At the r²SCAN level, Fe2Pd8Pt (C2/m) shows a Fe–Pd nearest-neighbor distance of 2.62 Å and a Pd–Pt nearest-neighbor distance of 2.71 Å.
At the r²SCAN+rVV10 level, Ca2GeSe3 (Immm) shows a Ge–Se nearest-neighbor distance of 2.87 Å and a Ca–Se nearest-neighbor distance of 2.91 Å.
According to r²SCAN, Ti6ZnGe3 (Cmcm) has a Zn–Ge nearest-neighbor distance of 2.46 Å, a distance between nearest germanium atoms of 2.55 Å, a Ti–Ge nearest-neighbor distance of 2.57 Å and a Ti–Zn nearest-neighbor distance of 2.58 Å.
According to r²SCAN+rVV10, AgNTe2 (Cmmm) has a distance between nearest nitrogen atoms of 1.10 Å and an Ag–Te nearest-neighbor distance of 2.78 Å.
According to r²SCAN, Mg2O(SO4) (C2/m) has a S–O nearest-neighbor distance of 1.45 Å and a Mg–O nearest-neighbor distance of 1.91 Å.
According to r²SCAN+rVV10, Sc2Te3 (R-3m) has a Sc–Te nearest-neighbor distance of 2.83 Å.
According to r²SCAN, FeNi5 (Amm2) has a distance between nearest nickel atoms of 2.45 Å and a Fe–Ni nearest-neighbor distance of 2.47 Å.
According to r²SCAN, GdCrOS2 (C2/m) has a Cr–O nearest-neighbor distance of 1.97 Å, a Gd–O nearest-neighbor distance of 2.27 Å and a Cr–S nearest-neighbor distance of 2.41 Å.
According to r²SCAN, ScZr2Ir2 (Cmcm) has a Zr–Ir nearest-neighbor distance of 2.79 Å and a Sc–Ir nearest-neighbor distance of 2.84 Å.
At the r²SCAN+rVV10 level, Cs2HfCl5F (I4mm) shows a Hf–F nearest-neighbor distance of 1.95 Å, a Hf–Cl nearest-neighbor distance of 2.46 Å and a Cs–Cl nearest-neighbor distance of 3.60 Å.
At the r²SCAN+rVV10 level, C3H4N9O3Rb (P-1) shows an O–H nearest-neighbor distance of 0.98 Å, a C–H nearest-neighbor distance of 1.09 Å, an O–N nearest-neighbor distance of 1.22 Å, a distance between nearest nitrogen atoms of 1.31 Å, a C–N nearest-neighbor distance of 1.32 Å and a Rb–N nearest-neighbor distance of 2.88 Å.
At the r²SCAN level, Li6Hf2O7 (C2/c) shows a Li–O nearest-neighbor distance of 1.93 Å and a Hf–O nearest-neighbor distance of 2.03 Å.